Calculated properties

C8H9BCuF6N4 (space group P4/nbm) by r²SCAN+rVV10 -> cell volume per atom 10 A^3/atom
trigonal RbYNiCl6 (rubidium yttrium nickel chloride) (space group P312) by r²SCAN+U+rVV10 -> cell volume per atom 30 A^3/atom
AuIn6Ge2 (space group P-62m) by DFT (r2SCAN) -> cell volume per atom 24 A^3/atom
hexagonal BaPdTe (barium palladium telluride) (space group P-6m2) by r²SCAN+rVV10 -> cell volume per atom 29 A^3/atom